Simulation summary

According to GGA-PBEsol, cubic NaCd3 (space group Pm-3m, no. 221) has a lowest optical phonon at the zone centre (negative if imaginary) of 71.00 cm⁻¹.
At the GGA-PBEsol level, rhombohedral HfSiC2 (space group R3m, no. 160) ((0001) biaxial strain, ε = -3%) shows a volume of 12.4 Å³ per atom.
At the GGA-PBEsol level, α-cesium antimony chloride (space group P321, no. 150) (under an applied pressure of 8 GPa) shows a hole mass (harmonic mean over directions) of 0.719 m_e.
According to TPSS, hexagonal close-packed titanium has a resistivity times mean free path, ρλ (in the basal plane) of 12.73 10⁻¹⁶ Ω m² and a resistivity times mean free path, ρλ (along c) of 9.558 10⁻¹⁶ Ω m².
At the DFT-LDA level, tetragonal Sr2SnNbO6 (space group P4/mmm, no. 123) shows a formation energy of -2.88 eV per atom.
According to GGA-PBEsol, tetragonal CaPd2Ge2 (space group I4/mmm, no. 139) has a formation energy of -0.74 eV per atom.
At the GGA-PBEsol level, a sheet of MgCdCl4 (on the lattice of MgZnCl4) shows an electron affinity of 3.36 eV.
At the PET-OMat-S+D3(BJ) (machine-learned potential) level, monoclinic Ga2Al5As7 (space group C2, no. 5) ((100) biaxial strain, ε = +1.5%) shows a volume of 23.2 Å³ per atom.